With a learned potential, harmonic, on a structure that the potential relaxed and DFT didn't, we obtain for Y5Ge6 (Cmmm) (element: Y) a lowest optical phonon at Γ (negative if imaginary) by a learned potential of 26 cm⁻¹, a highest phonon at Γ without the LO shift by a learned potential of 266 cm⁻¹, a lowest phonon among the waves that double the cell (negative if imaginary) by a learned potential of -17 cm⁻¹, a most imaginary phonon (negative, or 0 if there is none) by a learned potential of -17 cm⁻¹ and a top of the phonon spectrum by a learned potential of 269 cm⁻¹.